First-principles data

HSE06 gives Ag6SeO6 (R-3) (-2% biaxial strain in the (11-20) plane) a mean atomic volume of 13.9 Å³/atom. LDA predicts that Rh2UGe2 (I4/mmm) (+1.6% uniaxial strain along [100]) has a mean atomic volume of 16.5 Å³/atom.